First-principles data

formula; case; method; remark; result
bare Ru(0001) surface; "reaction Ru(chd)(CO)3 → C9H7O3Ru* + H* (by C-H scission; Ru(chd)(CO)3 = tricarbonyl(1,3-cyclohexadiene)ruthenium) at a full inhibitor layer of acetylacetone (enol) (bound by Hacac → C5H7O2* + ½ H2; 2.5 per nm²), less one molecule per cell,, 1.57 nm² supercell"; optB88-vdW//r2SCAN+rVV10; not checked against measurements; "ΔE‡ relative to the separated reactants -1.34 eV; surface reaction barrier starting from the adsorbed state 1.14 eV; transition-state destabilization by the inhibitor (positive if raised), inhibited minus uninhibited surface at their respective best sites 0.80 eV; reaction energy from the separated reactants to the adsorbed products -2.04 eV"
amorphous SiO2 with 4.1 OH per nm²; "reaction O-H* + Ru(cymene)(chd) → O-Ru(chd)(cymene·H)* (Ru(cymene)(chd) = (1,3-cyclohexadiene)(p-cymene)ruthenium) at a full inhibitor layer of bis(dimethylamino)dimethylsilane (bound by SiMe2(NMe2)2 + H* → SiC4H12N* + C2H7N; 2.1 per nm²), less one molecule per cell,, 1.45 nm² cell"; r2SCAN+rVV10; "not checked against measurements; one patch of a glass that a learned potential made; the reference layer relaxed to a lower form; the slab has a lower form"; "ΔE‡ relative to the separated reactants 1.06 eV; surface reaction barrier starting from the adsorbed state 2.01 eV; transition-state destabilization by the inhibitor (positive if raised), inhibited minus uninhibited surface at their respective best sites 0.78 eV; reaction energy from the separated reactants to the adsorbed products 0.22 eV"
amorphous Si3N4 with 4.3 NH2 and 4.3 NH per 100 Å² of surface; "reaction C11H19O2* + H2 → Hthd + H* at a full inhibitor layer of 2,2,6,6-tetramethyl-3,5-heptanedione (enol) (bound by Hthd + NH2* → C11H19O2* + NH3; 1.7 per nm²), 1.16 nm² supercell"; HSE06-D3(BJ)//r2SCAN+rVV10; "r2SCAN+rVV10 missed its lab check on layers' densities and losses; crowded by its periodic images; its edge-sharing tetrahedra may be unusually reactive; one patch of a glass that a learned potential made; the slab has a lower form"; "ΔE‡ relative to the separated reactants 1.84 eV; largest Ea from a path minimum 1.72 eV"
amorphous Al2O3 with 7.2 OH/nm²; "reaction [C6H13S]* + Mo(CO)6 → [C6H13S]Mo(CO)5* + CO at a full inhibitor layer of hexanethiol (bound by HexSH + OH* → C6H13S* + H2O; 4.5 per nm²), 1.11 nm² supercell"; rev-vdW-DF2//r2SCAN+rVV10; "not checked against measurements; from a constrained structure, not a true saddle; one patch of a glass that a learned potential made; the slab has a lower form"; "ΔE‡ relative to the separated reactants 2.69 eV; surface reaction barrier starting from the adsorbed state 3.06 eV"
amorphous HfO2 with 6.7 OH/nm²; "reaction HfCl4 → HfCl3* + Cl* at a full inhibitor layer of ethanol (bound by EtOH + OH* → C2H5O* + H2O; 5.9 per nm²), less one molecule per cell,, 1.19 nm² supercell"; HSE06-D3(BJ)//r2SCAN+rVV10; "not checked against measurements; one patch of a glass that a learned potential made; the top may be a constrained point on the way into the layer"; "ΔE‡ relative to the separated reactants -1.21 eV; transition-state destabilization by the inhibitor (positive if raised), inhibited minus uninhibited surface at their respective best sites 1.16 eV"